Calculations on an Si2=N• dangling bond near the Si3N4/Si(001) interface (1.6 Å into the amorphous Si3N4 from interface 2, total charge -1, reaction: N-H → bare N + H in a nearby bond) with HISS (remark: one path at one site in one model; the bonds that change differ from those named; not checked against measurements) yield an energy of the transition state relative to the neutral passivated site alone and an electron at the conduction edge of Si of 3.04 eV.